First-principles data

compound  symmetry  case  method  result
Hf3TiO8  C222  +2% biaxial strain in the (001) plane  PBE  largest Ti–ligand distance in the first coordination shell 2.072 angstrom; lattice strain perpendicular to the (001) planes -2.361 %
hafnium titanate  P2/c  -0.5% [001] uniaxial strain  PBE  largest Ti–ligand distance in the first coordination shell 2.099 angstrom; strain averaged over the two transverse directions 0.139 %
Ti2SiGe  C2/m  under biaxial strain of +1.2% in the (001) plane  PBE  largest Ti–ligand distance in the first coordination shell 3.140 angstrom; lattice strain perpendicular to the (001) planes -1.087 %
titanium monosilicide  Cmmm  -1% [001] uniaxial strain  PBEsol  largest Ti–ligand distance in the first coordination shell 2.797 angstrom; strain averaged over the two transverse directions 0.410 %
C54 TiSi2  Fddd  +1% biaxial strain in the (001) plane  LDA  largest Ti–ligand distance in the first coordination shell 2.755 angstrom; lattice strain perpendicular to the (001) planes -0.325 %
HfZr2TiN4  Pmm2  +1% uniaxial strain along [100]  PBE  largest Ti–ligand distance in the first coordination shell 2.229 angstrom; strain averaged over the two transverse directions -0.206 %
ZrTiSn2Te8  P2/m  under biaxial strain of +0.8% in the (100) plane  PBE+D3(BJ)  largest Ti–ligand distance in the first coordination shell 2.785 angstrom; lattice strain perpendicular to the (100) planes -0.550 %
alpha-titanium nitride bromide  -  under biaxial strain of +0.75% in the (001) plane  PBE+D3(BJ)  largest Ti–ligand distance in the first coordination shell 2.013 angstrom; lattice strain perpendicular to the (001) planes -0.588 %